DFT results

crystal	space group	method	remark	result
AuInSn	I4mm	PBE+D3(BJ)	doubtful	mean Fermi velocity 10.24 10⁵ m/s
LiNiAsO4	I-4	PBE	-	energy of formation -1.3 eV/atom